Compound & Symmetry & Case & Theory & Remark & Result \\
\hline
Rh$_{5}$NiS$_{8}$ & I$\bar{4}$m2 & neutral Rh vacancy (4-fold site), 28-atom cell, from the pure elements & DFT-r2SCAN & - & formation energy 1.45 eV \\
V$_{3}$Mo$_{3}$Si$_{2}$ & R32 & (10$\bar{1}$0)-oriented surface, 7.8 Å film & r²SCAN+D3(BJ) & - & average DOS within approximately ±0.2 eV of the Fermi level 0.855 states/eV per atom \\
CsRbKCdF$_{5}$ & Imm2 & - & SCAN & - & calculated E$_{g}$ 4.98 eV \\
HfPd$_{4}$Zn$_{5}$ & P4/mmm & - & WC & doubtful: it includes the strain energy of another functional's geometry & formation energy per atom -0.48 eV/atom \\